{"compound": "orthorhombic In2Zr", "space_group": "Fddd", "method": "HSE06", "remark": "without LO-TO splitting", "top zone-centre optical mode [cm-1]": 182}
{"compound": "cubic AgLiS", "space_group": "F-43m", "method": "HSE06", "elastic constant C44 [GPa]": 19.80, "isotropic Poisson ratio (VRH)": 0.333, "polycrystalline P-wave velocity [km/s]": 4.224, "polycrystalline transverse sound velocity [km/s]": 2.116, "Debye temperature from elastic constants [K]": 270.1}
{"compound": "rhombohedral Al4Pt", "space_group": "R-3m", "method": "PBEsol", "cell volume per atom [A^3/atom]": 15.7}
{"compound": "tetragonal ZnPt2Hf", "space_group": "P4/mmm", "method": "HSE06", "lowest ω_opt(Γ) (< 0 if imaginary) [cm-1]": 70.92}
{"compound": "rhombohedral ZnCd2MgSe4", "space_group": "R3m", "method": "MACE-MPA-0 (machine-learned potential)", "Voigt–Reuss–Hill shear modulus [GPa]": 15.85, "modulus of elasticity (Hill average) [GPa]": 42.49, "elastic constant C11 [GPa]": 69.91, "elastic constant C12 [GPa]": 33.38, "elastic constant C13 [GPa]": 28.48, "elastic constant C33 [GPa]": 79.29}
{"compound": "ScTiP2", "space_group": "P4/mmm", "method": "r2SCAN", "electronic density of states near the Fermi level (within about 0.2 eV) [states/eV per atom]": 0.475, "⟨vF⟩ [10⁵ m/s]": 5.055, "free-carrier plasma energy averaged over all directions [eV]": 4.630, "intraband plasma energy for polarisation parallel to the basal plane [eV]": 4.437, "ħω_p,c [eV]": 4.994, "ρ0λ averaged over transport directions [10⁻¹⁶ Ω m²]": 12.90}
{"compound": "rhombohedral RhRbS2", "space_group": "R-3m", "system": "in the KRhS2 lattice", "method": "PBEsol", "calculated Eg (direct) [eV]": 1.214}
{"compound": "tetragonal CuNb5", "space_group": "P4/mmm", "method": "HSE06", "calculated band-gap energy [eV]": 0.00}
{"compound": "tetragonal TaTlCs2Se4", "space_group": "I-42m", "method": "B3PW91", "calculated band-gap energy [eV]": 3.67}
{"compound": "trigonal Pb5SnS6", "space_group": "P-31m", "method": "LDA", "remark": "without LO-TO splitting", "top zone-centre optical mode [cm-1]": 236}
{"compound": "tetragonal AlRh2W", "space_group": "I4/mmm", "system": "in the TaRh2Al lattice", "method": "PBEsol+DMFT", "max. long-lived d moment (PM state) [Bohr magnetons]": 0.092, "largest equal-time local magnetic moment of any d shell [Bohr magnetons]": 1.232, "quasiparticle mass enhancement": 1.065}
{"compound": "trigonal In2PBi", "space_group": "P3m1", "method": "r2SCAN", "remark": "without LO-TO splitting", "top zone-centre optical mode [cm-1]": 309}
{"compound": "cubic RuRh", "space_group": "Pm-3m", "system": "in the RhAl lattice", "method": "HSE06", "remark": "without LO-TO splitting", "top zone-centre optical mode [cm-1]": 184}
{"compound": "orthorhombic Ag6ScY3", "space_group": "Amm2", "method": "PET-MAD-S 1.6 (machine-learned potential)", "bulk modulus B [GPa]": 70}
{"compound": "tetragonal BeNaP", "space_group": "P4/nmm", "method": "PET-OMAD-S (machine-learned potential)", "enthalpy of formation [eV/atom]": -0.46}
{"compound": "rhombohedral SnRu2Ba", "space_group": "R-3m", "method": "r2SCAN", "enthalpy of formation [eV/atom]": -0.05}
{"compound": "TaPd2Al", "space_group": "P4/mmm", "system": "+1% biaxial strain in the (001) plane", "method": "MS2", "electronic density of states near the Fermi level (within about 0.2 eV) [states/eV per atom]": 0.626, "⟨vF⟩ [10⁵ m/s]": 5.275}
{"compound": "tetragonal Ir2CaBP", "space_group": "I4mm", "method": "PBEsol", "cell volume per atom [A^3/atom]": 14.4}
{"compound": "tetragonal InNiPt2", "space_group": "P4/mmm", "method": "r2SCAN", "mass per unit volume [g cm⁻³]": 15.43, "nearest-neighbor distance averaged over all atoms [Å]": 2.763, "lattice parameter a [Å]": 3.976, "cell length c [Å]": 3.838, "average of the 12 shortest interatomic distances from the Ni site [Å]": 2.779}
{"compound": "tetragonal CoRbSe2", "space_group": "I-4m2", "method": "OFR2", "remark": "doubtful", "⟨vF⟩ [10⁵ m/s]": 3.126}
{"compound": "orthorhombic PbY", "space_group": "Cmcm", "method": "r2SCAN", "lowest ω_opt(Γ) (< 0 if imaginary) [cm-1]": 42.42}
{"compound": "orthorhombic ordered CdS0.4Te0.6", "space_group": "Imm2", "method": "r2SCAN", "enthalpy of formation [eV/atom]": -0.64}
{"compound": "HfScTa2Ga2", "space_group": "Imma", "method": "SCAN", "remark": "doubtful: it includes the strain energy of another functional's geometry", "enthalpy of formation [eV/atom]": -0.42}
{"compound": "rhombohedral Ga2In2Se3Te", "space_group": "R3m", "method": "rVV10", "cell volume per atom [A^3/atom]": 29.5}